* Sn3Ge2 [P4/mbm], (100) surface, 4.0 Å film: PET-MAD-S 1.6 (machine-learned potential) surface energy 0.33 J/m²